Calculated properties

Calculations on gaseous La(NH2)2 (name: diamidolanthanum) with G0W0@ωB97X-D3(BJ)//ωB97X-D3(BJ) (remark: not checked against measurements) yield an EB of occupied level 7 (numbered from the HOMO, degenerate levels grouped) of 23.8 eV, an EB of occupied level 8 (numbered from the HOMO, degenerate levels grouped) of 24.3 eV, an EB of occupied level 9 (numbered from the HOMO, degenerate levels grouped) of 25.4 eV and an EB of occupied level 10 (numbered from the HOMO, degenerate levels grouped) of 26.2 eV. Calculations on an ordered monolayer of the aminosilane C15H33NSi (O-H* + R-SiMe2(NMe2) → O-SiMe2R* + HNMe2, R = undec-10-enyl) on hydroxylated α-Al2O3(0001), with 15.3 bridging OH per nm² (2.56 molecules per nm², 2 per cell) with BEEF-vdW on rev-vdW-DF2 geometries (remark: not checked against measurements) yield a grafting energy per molecule from the vapour onto the ungrafted surface (favourable when negative) of -0.65 eV. Calculations on an Au atom occupying an Ta site in amorphous Ta40W35Si25 (mean of the per-site values) with PBEsol on r²SCAN geometries (remark: not checked against measurements; a learned potential made the glass; only 2 sites gave a value) yield a substitutional formation energy referenced to bulk Au and bulk Ta of 1.08 eV. With HSE, we obtain for a N–Mg defect pair (N_C–Mg_Si) in 4H-SiC (4H polytype, charge 0, spin 1/2, on the hexagonal site of C and the quasi-cubic site of Si, about C1 symmetry, nucleus: Si with 4 C at 1.85 to 1.88 Å, 1.85 Å from the atom with the most spin, mean of 2 alike) (remark: the isotropic part lacks core polarization) an A_iso(²⁹Si) of 27.6 MHz and a ²⁹Si dipolar hyperfine coupling T (A∥ = a_iso + 2T) of -0.71 MHz. Calculations on the band of the rock of CH3 bonded to In (the lower in wavenumber of 2 such; 2 modes per cell) at the reacting site after the step O-H* + InMe3 → O-InMe2* + CH4 on hydroxylated monoclinic HfO2(-111) slab carrying 2.3 bridging and 2.3 terminal OH groups per square nanometer (in-plane cell area of 1.3 nm²) with r²SCAN+rVV10 (remark: such values missed their lab check in r2SCAN+rVV10; noisy force constants; the product may have lower forms) yield a mean harmonic wavenumber weighted by IR intensity of 669 1/cm and a harmonic wavenumber ν̃ of the deuterated analogue (D instead of H) of 511 1/cm. Calculations on an O atom (neighbours Ga at 1.88 Å (which has 4 O), Zn at 1.92 Å (4 O), Zn at 2.05 Å (4 O), Zn at 2.18 Å (5 O)) in a-GaZnO (Ga:Zn = 1:2) (defect-free, melt-quenched sample 1, broadened by 1 eV, energy scale aligned to the experimental peak of ZnO) with LAK with a full core hole on r²SCAN geometries (remark: such values missed their lab check; a learned potential made the glass) yield a leading-edge position of the O K-edge XAS at σ_abs = 0.25 Mb of 532.06 eV, an absorption-weighted mean photon energy ⟨E⟩ at the O K edge from 528 to 548 eV of 538.68 eV, an energy position of peak 1 of 2 in the O K-edge X-ray absorption near-edge structure of 534.4 eV and a hν at the 2nd of 2 O K-edge absorption maxima of 537.1 eV. Calculations on an As vacancy with added N near the interface of Al2O3 on As-terminated GaAs(001) (0.7 Å into the GaAs from interface 1, the upper As-terminated (001) face of GaAs against Al2O3) with r²SCAN (remark: one site in one model; one charge is only metastable; the same calculation in HSE06 missed its lab check) yield a trap energy ET − EV for the +1/0 transition, with respect to the GaAs valence band of -0.26 eV. Calculations on SiMe3(NMe2) adsorbed on hydroxylated monoclinic ZrO2(-111), with 2.3 terminal OH, 2.3 bridging OH and 2.3 H2O per nm² (associative (non-dissociative) adsorption at 0.75 nm⁻²) with r²SCAN+rVV10 (remark: not checked against measurements) yield an adsorption energy E_ads (negative = exothermic) of -0.85 eV. With PBEsol (partly with r²SCAN force constants) + T-matrix and Boltzmann transport, we obtain for C on Al's site in AlSb in F-43m (charge -1, no free-carrier scattering, 1e20 defects/cm³) (remark: the same calculation in r2SCAN missed its lab check on dopants that give free carriers; the defect's scattering is probably a little low; from a small supercell, whose images affect the defect strongly) an avg. phonon-defect scattering rate (ΔIFC only, f = 0.5 THz) of 0.11 ns⁻¹, an avg. phonon-defect scattering rate (ΔIFC only, f = 1 THz) of 2.5 ns⁻¹, an avg. phonon-defect scattering rate (ΔIFC only, f = 1.5 THz) of 22 ns⁻¹, an avg. phonon-defect scattering rate (ΔIFC only, f = 2 THz) of 38 ns⁻¹ and an avg. phonon-defect scattering rate (ΔIFC only, f = 3 THz) of 8.2 ns⁻¹. With r²SCAN, we obtain for a Be–Mg defect pair (Be_i–Mg_Ga) in wurtzite GaN (charge +1, Cs symmetry, local vibrational mode: the 7th highest of 8, mostly of atoms other than the defect's Be, in a phonon gap) a kinetic energy fraction of the mode localized on a Mg neighbor at 2.26 Å from the defect Be of 0.29, a fraction of the mode's kinetic energy on a nearby Ga atom (largest contribution among 5 such atoms) of 0.10, a squared amplitude of the normalised mass-weighted eigenvector on a nearby Ga atom (2nd largest value among 5 such atoms) of 0.08, a modal KE fraction (nearby Ga, 3rd highest value of 5) of 0.08, a fractional contribution of a nearby gallium atom to the kinetic energy of the mode (4th highest of 5 such contributions) of 0.07 and a fractional contribution of a nearby gallium atom to the kinetic energy of the mode (5th highest of 5 such contributions) of 0.07. Calculations on Ga-site K (K_Ga) in beta-Ga2O3 in C2/m, #12 (4-fold O-coordinated Ga site, mean distance 1.84 Å, total magnetic moment 4 μB for q = +2 and 3 μB for q = +1, metastable configuration for q = +1) with r²SCAN (remark: the same atoms are lower as another defect; the spin is unsure; one charge would lose its carrier to a band; this method missed its lab check) yield a transition level ε(+/2+) measured from the VBM of -0.35 eV and a transition level ε(+/2+) measured down from the CBM of 3.37 eV. With HSE06 on r²SCAN geometries, we obtain for Te on Sb's site at the Ga core of the 90° Shockley partial in GaSb in F-43m (Burgers vector 1/6⟨112⟩, line along ⟨110⟩, glide plane (111), core structure: glide set, with the double-period reconstruction, one defect per 17.3 Å of line) (remark: not checked against measurements; an electronic state is unsure) an equilibrium charge state q at the dislocation core for EF = E_VBM + Eg/2 of 1 e and a ground-state charge of the defect in bulk material away from the dislocation, EF at the middle of the band gap of 1 e. Calculations on a F–Ca defect pair (F_O–Ca_Y) in C-type Y2O3 (charge +1, spin 1/2, on the Y site with 6 O at a mean 2.28 Å, about C1 symmetry, nucleus: Ca with 5 O at 2.28 to 2.48 Å and 1 F at 2.43 Å, part of the defect, 2.48 Å from the atom with the most spin) with HSE (remark: the isotropic part lacks core polarization) yield a smallest-magnitude principal value of the ⁴³Ca hyperfine tensor of 0.04 MHz, a principal ⁴³Ca hyperfine coupling of middle magnitude of 1.56 MHz and a largest-magnitude principal value of the ⁴³Ca hyperfine tensor of 1.66 MHz. Calculations on Ru solute at the Σ5(310)[001] STGB in bcc W (W substitutional site, 2.1 Å off the boundary plane, 1 solute/0.79 nm²) with r²SCAN (remark: this method missed its lab check) yield a segregation energy ΔE_seg from a bulk W substitutional site (negative if bound) of -0.62 eV. With HSE, we obtain for an Y–Ta defect pair (Y_Zr–Ta_Hf) in ordered Hf0.5Zr0.5O2 in Pc, #7 (polar orthorhombic polymorph, (001) planes occupied alternately by hafnium and zirconium, defect with net charge +1, electron spin 1/2 and symmetry close to C1) (remark: a lower, rearranged state exists) a spin population summed over all Hf atoms of -0.03 electrons, a spin population summed over all O atoms of 1.04 electrons, a spin population summed over all Ta atoms of 0.00 electrons, a spin population summed over all Y atoms of 0.00 electrons and a spin population summed over all Zr atoms of -0.01 electrons. With harmonic transition-state theory on rev-vdW-DF2, we obtain for the reaction Mo((CH3)3CN)2(N(CH3)2)2* + H* → Mo((CH3)3CN)2(N(CH3)2)* + HN(CH3)2* on Si-terminated tetragonal MoSi2(112) precovered with 4.8 H per nm² (in-plane cell area 1.65 nm²) (remark: this method missed its lab check on clean surfaces' barriers; the surface itself rearranges; may be too fast, as any rise to the separated fragments isn't counted) a log10 k_fwd (s⁻¹ per site, unit coverages) at 200 °C of 3.9, a log10 k_fwd (s⁻¹ per site, unit coverages) at 300 °C of 5.7 and a log10 k_fwd (s⁻¹ per site, unit coverages) at 400 °C of 6.9. With r²SCAN on r²SCAN+rVV10 geometries, we obtain for a surface Ti atom (bonded to 7 Si, and to F of the adsorbate; level with the adsorbate-free surface's top heavy atom) beside reacted SF4 (split into S (on Si and Ti), 3 × F (on Ti) and F (on Si and Ti)) on bare (001) surface of C54-TiSi2 (surface concentration Γ = 0.64 nm⁻²) (remark: the thin slab distorts; the surface is metastable, as it has a lower form; other products may be lower) a net Bader charge of the titanium atom in the ground state of 1.29 e and a QTAIM charge of Ti in the presence of the core hole, including the hole's charge of 0.89 e. With r²SCAN, we obtain for Mg solute in RhSi in Pnma, #62 (chemical potentials bounded by the elemental phases or spontaneous vacancy formation, competing compounds not considered) (remark: not checked against measurements) an equilibrium interstitial diffusion activation energy Q in the Rh-rich limit, measured from its lowest-energy site of 3.74 eV and an equilibrium interstitial diffusion activation energy Q in the Si-rich limit, measured from its lowest-energy site of 3.11 eV. With DD-RSH-CAM, we obtain for Pt at an interstitial site (Pt_i) in ordered In0.5Al0.5P in P-4m2, #115 (remark: a lower state may be missing; spin-orbit coupling matters here, and is left out; less sure for a partly filled d or f shell; a charge may not be stable; this method missed its lab check) a transition level ε(+/2+) measured from the VBM of 0.02 eV and a transition level ε(+/2+) measured down from the CBM of 2.36 eV. With RPBE//rev-vdW-DF2, we obtain for F atom adsorbed on the Hf/N-terminated (100) surface of HfN (remark: the same calculation in rev-vdW-DF2 missed its lab check) an E_ads (negative if bound) of -5.99 eV and a formation energy with HF(g) and H2(g) as reference states of -2.31 eV. Calculations on N-site Ir (Ir_N) in Ta4N3 in I4/mmm, #139 (B1-derived structure with ordered vacancies, energetically preferred inequivalent site) with r²SCAN yield a Bader charge on Ir of -1.87 e, a magnetic moment on the Ir atom of 0 μB, a defect relaxation volume of 17.0 Å^3, a closest Ir-Ta contact of 2.40 Å and a closest Ir-N contact of 3.12 Å. Calculations on Be on Mo's site in 3R-MoS2 in R3m with HSE (remark: a further charge may be stable) yield a maximum stable charge state of 0.00 e. Calculations on CH3C(O)2CHC(O)O adsorbed on Rh(100) with rev-vdW-DF2 yield a shortest interfacial O–Rh bond, adsorbate O to surface Rh of 1.98 Å, a shortest interfacial C–Rh bond, adsorbate C to surface Rh of 2.10 Å, a length of the longest C-C bond within the adsorbed species of 1.54 Å and a d_max(C-O) within the adsorbate of 1.47 Å. Calculations on a vacancy–Al defect pair (V_O–Al_Si) in Si2N2O in Cmc21, #36 (ground-state configuration in each charge state) with HSE (remark: not checked against measurements) yield a transition level ε(-/+) measured from the VBM of 2.12 eV, a pressure coefficient of the energy separation from the VBM up to the (+1/-1) level of -23 meV/GPa and a pressure derivative of the (+1/-1) level depth below the conduction-band minimum of 81 meV/GPa.